Formula & Space group & System & Theory & Calculated band gap Eg [eV] \\
\hline
CdSiPAs & I212121 & on the lattice of MgSiPAs & hybrid DFT (HSE06) & 1.7 \\
ordered Cs0.25K0.75Cl & #65 & +1.5% biaxial strain in the (010) plane & M11 & 10.5 \\